1. Tl2PbTe2 (space group R-3m): r2SCAN+rVV10 energy above hull 24 meV/atom, cohesive energy 2.95 eV/atom, density 8.41 g/cm³, formation energy with spin-orbit coupling -0.321 eV/atom
2. MnTeO3 (space group Pnma): r2SCAN+U mean spins with what they induce (Mn) 5 μB
3. Cr5MnIr6 (space group Immm): DFT (r2SCAN) resistivity times mean free path along worst axis 10.7 ×10⁻¹⁶ Ω m²
4. Ag4Al5 (space group Cm): DFT (r2SCAN) mean Bader charge (Ag) -0.71 e, mean Bader charge (Al) 0.57 e